When PmS3Tl3 (102) in P21/m is calculated with r2SCAN+rVV10, the γ_surf is 0.24 J/m2.

When MgB2O4 (magnesium metaborate) in Pbcn is calculated with r²SCAN, the average volume per atom is 9.7 A^3/atom.

When O5Sr2Tl2 in Cmc21 is calculated with r²SCAN, the magnetization M is 0.00 μ_B/atom.

We ran derived from r2SCAN and from the RPA on formation and cohesion (on r2SCAN's orbitals) on defect chalcopyrite mercury gallium telluride in I-4 and found that its ΔEf(RPA) − ΔEf(DFT) is 0.003 eV per atom.

In the lab, Li2WO4 (trigonal, R-3) shows a formation enthalpy of -1604 kJ/mol. When dilithium tungstate-IV in C2/c is calculated with r²SCAN, the ΔHf is -2.42 eV per atom.

We ran HSE on CsBrF4 in Immm and found that its theoretical VBM–CBM gap is 5.09 eV.

When O11Si4V2 in P-1 is calculated with r2SCAN+U, the modulus of rigidity is 53 GPa and the Young modulus is 135 GPa.

When Al3CrO6 in R3 is calculated with r2SCAN+U, the volumetric mass density is 4.31 g/cm3 and the energy relative to competing phases is 16 meV atom⁻¹.

We ran derived from G₀W₀@HSE06 on Ge2PbPr2S8 in Cc (remark: 4f levels left out) and found that its G₀W₀ quasiparticle gap opening relative to HSE06 is 0.67 eV.

When Cd3HgTe4 in P-43m is calculated with r2SCAN+rVV10, the volumetric mass density is 6.28 g/cm3, the energy relative to competing phases is 4 meV atom⁻¹ and the cohesive energy (E_coh) is 2.27 eV per atom.

We ran PBEsol+DMFT at 600 K on cubic perovskite SrNbO3 in Pm-3m (double counting: following, bands: pbesol, kelvin: 600) and found that its magnetic-ion share of the DMFT DOS at the gap edge where that share is smaller (0 if gapless or if a wide band sets the gap) is 0.00 %.

We ran r²SCAN on As4BeMgSi2 in I-4 and found that its volumetric mass density is 3.82 g/cm3, its energy relative to competing phases is 47 meV atom⁻¹ and its cohesive energy (E_coh) is 3.60 eV per atom.